First-principles data

Calculations on LiHfRhPb (No. 216) with PET-OMat-S (machine-learned potential) yield a polycrystalline longitudinal sound velocity of 4.023 km s⁻¹, an aggregate shear-wave velocity VS of 2.150 km s⁻¹ and an elastic-constant Debye temperature TD of 275.7 K.
Calculations on Na2MnS2 (No. 72) with HSE06 (remark: not the ground state; without LO-TO splitting) yield a highest phonon wavenumber at q = 0 (without LO–TO splitting) of 325 1/cm.
Calculations on Hf2Ir2Co2InPb (No. 115) with PET-OMat-S (machine-learned potential) yield a ΔHf of -0.3 eV/atom.
Calculations on a two-dimensional crystal of ZnCl2 (isotropic in-plane strain of -0.75%) with PBEsol (remark: without LO-TO splitting) yield a highest phonon wavenumber at q = 0 (without LO–TO splitting) of 284 1/cm.
With r²SCAN, we obtain for NaYAg2Cl6 (R3) (at 6 GPa) a theoretical lowest direct bandgap of 3.509 eV.
With rSCAN, we obtain for Al2B2NAs3 (No. 38) (keeping the Ga2B2NAs3 lattice) an average DOS within approximately ±0.2 eV of the Fermi level of 0.121 states/eV per atom.
With r²SCAN, we obtain for In2Al3P5 (R3m) (-1.5% biaxial strain in the (10-10) plane) an average volume per atom of 22 A^3/atom.
Calculations on CaSnN2 (No. 129) with LDA yield a median photon energy of the optical transitions of 5.232 eV.
Calculations on Sr2ScCuO6 (No. 225) (keeping the Sr2ScAuO6 lattice) with PBEsol+DMFT yield a theoretical band gap of 0.6 eV.
Calculations on B3Al4As6Sb (Imm2) with PBEsol yield a ΔHf of 0.0 eV/atom.
With BEEF-vdW, we obtain for MoPt3S8 (No. 12) a theoretical band gap of 0.0 eV.
Calculations on CsRbBi2O5 (No. 1) with WC (remark: doubtful) yield a directional harmonic mean hole mass ⟨1/mh*⟩⁻¹ of 1.351 m_e.
With HSE06, we obtain for MgHg3Se2Te2 (Cmm2) (on the lattice of MgCd3Se2Te2) a theoretical lowest direct bandgap of 0.710 eV and a median photon energy of the optical transitions of 3.862 eV.
Calculations on ScSb3Se6 (No. 166) (ordered, space group R3m, 0% unlike pairs) with r²SCAN-L (remark: doubtful: it includes the strain energy of another functional's geometry) yield a ΔHf of -0.6 eV/atom.
With PBEsol, we obtain for KLaBr4 (P4/mmm) a B0 of 26 GPa.
Calculations on ordered PbS0.25Te0.75 (No. 160) with MACE-MPA-0 (machine-learned potential) yield an average volume per atom of 35 A^3/atom.